Calculated properties

crystal; space group; functional; remark; energy of mixing from SrHfO3 and SrZrO3 in the Imma structure [meV/atom]
monoclinic Sr2HfZrO6; C2/m, #12; HSE06; doubtful: it includes the strain energy of another functional's geometry; 0.154